Computed values

Calculations on the reaction MoCp(NO)* → Mo(Cp)* + NO* on Mo(110) with optB88-vdW//rev-vdW-DF2 (remark: the same calculation in rev-vdW-DF2 missed its lab check; only an estimate, as no saddle converged) yield an intrinsic activation energy of the surface step, from the adsorbed reactant of 0.92 eV.